Formula  Space group  Method  Result
BaS3O9  P21  r²SCAN  Vzz at the Ba nucleus -4.82 ×10²¹ V/m²; asymmetry parameter η of the Ba EFG tensor 0.98; Ba quadrupolar coupling constant CQ (absolute value) 27.5 MHz; highest Ba NQR frequency 15.8 MHz
Au6Ca5Y  Immm, orthorhombic  r²SCAN  mean Bader charge on calcium atoms 1.39 e; mean Bader charge on yttrium atoms 1.73 e; mean Bader charge on gold atoms -1.44 e